Simulation summary

compound, case, functional, remark, ⁷¹Ga C_Q [MHz]
amorphous indium gallium oxide with an atomic In:Ga ratio of 1:5, "Ga atom (bonded to 4 O; 3.56 Å from the defect) at an O vacancy (charge +2; the missing O was bonded to 1 In and 2 Ga; nearest metals Ga at 1.7 Å, Ga at 2.3 Å, In at 2.5 Å, Ga at 3.0 Å and Ga at 3.2 Å)", LAK on r2SCAN geometries, "such values missed their lab check; a learned potential made the glass; the sign means little, as η is near 1", 7.1
amorphous Ga2O3, "Ga atom (bonded to 4 O; 3.20 Å from the defect) at an O vacancy holding one H (charge +1; as H on metal; the missing O was bonded to 3 Ga; nearest metals Ga at 1.9 Å, Ga at 2.2 Å, Ga at 2.2 Å, Ga at 3.2 Å and Ga at 3.4 Å)", HSE06 on r2SCAN geometries, such values missed their lab check; a learned potential made the glass, -17.6